Crystal; Space group; System; Functional; Remark; Result
tetragonal Ca2AsH; P4/nmm; -; PBEsol; -; E_f -0.99 eV/atom
tetragonal TiRu5Al4; P4/mmm; -; PET-OMAD-S (machine-learned potential); -; "elastic constant C44 107.0 GPa; Poisson's ratio (Voigt–Reuss–Hill average) 0.290; longitudinal wave speed cL in a polycrystal 6.408 km s⁻¹; transverse elastic wave velocity in the polycrystal 3.486 km s⁻¹; Debye temperature ΘD from the average sound velocity 488.3 K"
trigonal GaAl5As4Sb2; P3m1; neutral vacancy on the antimony sublattice (site 1 of 2), 48-atom cell; PBEsol+D3(BJ); doubtful: the moment doesn't fit the electron count, so bands are partly filled on this k-mesh; "total spin moment per cell 0.585 μB; largest atomic spin magnetic moment 0.038 μB"
monoclinic TiPtSe3Te; Cm; -; r2SCAN; doubtful: the average over energy may be far from the value at the Fermi level itself, and can even change the other way; D(E) averaged from about 0.4 eV below to about 0.4 eV above EF 0.235 states/eV per atom